Computed values

| formula | space group | theory | magnetization M [μB per atom] |
|---|---|---|---|
| NaBa2SiO4F | #140 | r2SCAN | 0.0 |
| Zr3PtAl2N (zirconium platinum aluminum nitride) | #227 | PBEsol | 0.0 |
| Cs4Mg7Sb14 (cesium magnesium antimonide) | #195 | r²SCAN+rVV10 | 0.0 |
| LiV3B8 (lithium vanadium boride) | #191 | r2SCAN | 0.0 |